DFT results

DFT (r2SCAN) run on wurtzite GaN (P63mc), P on N's site next to interstitial F, charge +1, Cs symmetry, atom: the defect's F, with 1 P and 1 Ga as neighbours finished: largest principal self-force constant with all other atoms frozen = 28.6 eV/Å², self-force constant along the middle principal axis with the rest of the lattice frozen = 7.24 eV/Å², on-site force constant along the softest direction (all other atoms fixed) = 4.90 eV/Å²